Task: estimate the rev-vdW-DF2 result for chlorine adatom on free-standing single-layer 1T-SnS₂ (remark: not checked against measurements).
Answer: formation enthalpy of the neutral defect with respect to Cl₂(g) 0.45 eV

Task: estimate the rev-vdW-DF2 result for the C_S defect in freestanding single-layer 2H-MoS₂ at +2% biaxial strain (remark: a lower bound, as the guest's own compounds aren't counted; not checked against measurements).
Answer: neutral formation energy, Mo-rich, with C from graphite 2.41 eV and neutral formation energy, S-rich, with C from graphite 3.73 eV

Task: estimate the HSE result for Te-site Y in free-standing 2H-MoTe₂ single layer (remark: not checked against measurements).
Answer: formation energy when neutral (from hcp Y and solid Te) 0.97 eV

Q: What does r2SCAN+rVV10 give for Be-for-B substitution in a suspended h-BN monolayer (remark: depends on the cell's size; not checked against measurements)?
A: The formation energy when neutral (from hcp Be and α-B) is 3.53 eV.

Q: What does HSE give for O on an outer site of S in free-standing monolayer TiS3 (remark: a lower bound, as the guest's own compounds aren't counted; not checked against measurements)?
A: The E_f (q = 0, Ti-rich, μ_O from O₂ gas) is -2.60 eV and the E_f (q = 0, S-rich, μ_O from O₂ gas) is -1.11 eV.

Q: What does HSE give for free-standing WSi₂N₄ monolayer with an W adatom (remark: not checked against measurements)?
A: The formation enthalpy of the neutral defect with respect to bcc W is 7.64 eV.

Task: estimate the HSE result for Ni on Se's site in free-standing monolayer 2H-MoSe2 (remark: a hybrid suits the metal reservoir poorly; a lower bound, as the guest's own compounds aren't counted; not checked against measurements).
Answer: E_f (q = 0, Mo-rich, μ_Ni = μ(fcc Ni)) 1.94 eV and E_f (q = 0, Se-rich, μ_Ni = μ(fcc Ni)) 3.09 eV

Q: What does r2SCAN+rVV10 give for vanadium on W's site beside O on Se's site in free-standing monolayer 2H-WSe2 (remark: a lower bound, as the guest's own compounds aren't counted; not checked against measurements)?
A: The ΔEf(q = 0) at the W-rich limit, with μ_V set by V(bcc) and μ_O by O₂(g) is -3.01 eV and the ΔEf(q = 0) at the Se-rich limit, with μ_V set by V(bcc) and μ_O by O₂(g) is -3.82 eV.

Q: What does HSE give for Si on Ga's site in free-standing monolayer GaS (remark: not checked against measurements)?
A: The formation energy when neutral (from diamond-structure Si and solid Ga) is 2.12 eV.

Task: estimate the rev-vdW-DF2 result for Sn on Bi's site in free-standing monolayer BiOCl (remark: not checked against measurements).
Answer: formation energy when neutral (from α-Sn and solid Bi) 0.78 eV

Task: estimate the rev-vdW-DF2 result for H on Se's site in free-standing monolayer PdSe2 (pentagonal) (remark: not checked against measurements).
Answer: neutral defect formation energy referenced to H₂ gas and solid Se 2.07 eV

Task: estimate the r2SCAN+rVV10 result for N_S in free-standing puckered monolayer GeS (remark: not checked against measurements).
Answer: neutral formation energy with elemental references N₂ gas and α-sulfur 1.89 eV

Q: What does HSE give for Br_Se defect in a free-standing InSe monolayer (remark: depends on the cell's size; not checked against measurements)?
A: The formation energy of the neutral defect relative to solid Br and solid Se is 1.11 eV.

Task: estimate the rev-vdW-DF2 result for Co_W–H_ad complex in free-standing monolayer 2H-WS₂ (remark: a lower bound, as the guest's own compounds aren't counted; not checked against measurements).
Answer: W-rich formation energy of the neutral defect, with Co and H chemical potentials set by hcp Co and gaseous H₂ 3.48 eV and S-rich formation energy of the neutral defect, with Co and H chemical potentials set by hcp Co and gaseous H₂ 0.99 eV

Q: What does HSE give for N_S defect in a free-standing 1T-ZrS₂ monolayer (remark: depends on the cell's size; not checked against measurements)?
A: The neutral formation energy with elemental references N₂ gas and α-sulfur is 2.25 eV.

Task: estimate the rev-vdW-DF2 result for B_S defect in a free-standing 1T-HfS₂ monolayer (remark: depends on the cell's size; not checked against measurements).
Answer: formation energy when neutral (from α-B and α-S) 5.23 eV

Task: estimate the rev-vdW-DF2 result for N_Se in free-standing puckered monolayer SnSe (remark: a carrier spreads over the cell; a lower bound, as the guest's own compounds aren't counted; not checked against measurements).
Answer: E_f (q = 0, Sn-rich, μ_N from N₂ gas) 1.64 eV and E_f (q = 0, Se-rich, μ_N from N₂ gas) 2.32 eV

Q: What does r2SCAN+rVV10 give for substitutional Sn on the P site in freestanding single-layer black phosphorus (remark: depends on the cell's size; not checked against measurements)?
A: The formation energy when neutral (from α-Sn and black P) is 1.00 eV and the formation energy when neutral (with P from the monolayer itself and the rest from the elements) is 1.09 eV.

Task: estimate the rev-vdW-DF2 result for selenium adatom on free-standing single-layer 1T-PtSe₂ (remark: depends on the cell's size; not checked against measurements).
Answer: neutral-state formation energy with the Se chemical potential set to elemental solid Se 0.64 eV, defect formation energy in the neutral charge state, Pt-rich limit 1.08 eV and defect formation energy in the neutral charge state, Se-rich limit 0.64 eV

Q: What does rev-vdW-DF2 give for P_S in free-standing puckered monolayer SnS (remark: not checked against measurements)?
A: The formation energy when neutral (from black P and α-S) is 1.89 eV.